Calculated properties

| Compound | Symmetry | Case | Functional | Remark | E_f [eV/atom] |
|---|---|---|---|---|---|
| As3 In5 N2 | Imm2 | - | PET-OMat-S (machine-learned potential) | - | 0.01 |
| Pb1 Se3 Sn1 Zn1 | P21/m | - | SevenNet-0 (machine-learned potential) | - | -0.51 |
| TaAu5 | P-62m | - | PET-OMat-S (machine-learned potential) | - | -0.06 |
| Co1 Cu2 Pb1 Se4 | I-42m | - | LDA | doubtful: it includes the strain energy of another functional's geometry | -0.03 |
| Ge2 Nb3 Si1 Zr3 | P-62m | - | LDA | - | -0.52 |
| C10H10Cl2N2Pd | C2/m | - | r²SCAN+rVV10 | - | -0.15 |
| CaSnSeO6 | P312 | - | SevenNet-l3i5 (machine-learned potential) | - | -1.55 |
| CuRu4Ni3 | P2/m | - | MACE-MPA-0 (machine-learned potential) | - | 0.18 |
| P2 Pb1 Zn1 | Aem2 | - | GGA-PBEsol | - | 0.05 |
| In2 S2 Se3 | Cm | - | r²SCAN | - | -0.44 |
| Fe1 O4 Rb3 | I4/mmm | - | r²SCAN | - | -1.40 |
| C12H12Br12 | P-1 | - | SCAN | doubtful: it includes the strain energy of another functional's geometry | -0.08 |
| Ag3 Bi2 Na3 | R-3m | - | rev-vdW-DF2 | doubtful: it includes the strain energy of another functional's geometry | -0.19 |
| Bi4 S3 Te3 | R3m | - | MACE-MPA-0+D3(BJ) (machine-learned potential) | - | -0.38 |
| Hg1 Pb1 Te2 | P63mc | - | WC | - | -0.10 |
| Al2 Ga2 Se1 Te5 | P1 | - | GGA-PBEsol | - | -0.38 |
| F6 K2 U1 | P-62m | - | HSE | - | -3.65 |
| Br6 Cs1 Ru1 Tl1 | P4/nmm | - | r²SCAN | - | -1.07 |
| Hf2ZrS5Se | P3m1 | - | LDA | - | -1.74 |
| CsYMnCl6 | P-31c | - | GGA-PBEsol | - | -1.91 |
| Ag3 Nb1 | Fm-3m | - | HSE | doubtful: it includes the strain energy of another functional's geometry | 0.45 |
| As2 Au3 La1 | C2/m | - | WC | doubtful: it includes the strain energy of another functional's geometry | -0.42 |
| Cr3Ir | Immm | - | GGA-PBEsol | - | 0.03 |
| Al4 As1 Ga1 N4 | I-4m2 | - | vdW-DF-cx | doubtful: it includes the strain energy of another functional's geometry | -1.05 |
| Ag1 Ca1 Te2 | P4/mmm | - | SevenNet-l3i5 (machine-learned potential) | - | -0.71 |
| Cu1 P2 Sc1 Se6 | P-31c | - | r²SCAN | doubtful: it includes the strain energy of another functional's geometry | -0.60 |
| Fe3 Ti1 Tl2 | P4/mmm | - | r²SCAN | doubtful | 0.32 |
| Cu2 K2 S4 Zr1 | C2/m | - | r²SCAN | - | -1.31 |
| Cr1 Se2 Te4 W2 | P3m1 | FM | rev-vdW-DF2 | - | -0.13 |
| Pt1 Se3 Te1 Zr1 | Pm | - | MACE-MPA-0 (machine-learned potential) | doubtful: it includes the strain energy of another functional's geometry | -0.71 |
| Cs3K2AuP2 | R-3m | - | r²SCAN | - | -0.47 |
| B6 N1 Sb5 | Pmm2 | - | r²SCAN | - | 0.46 |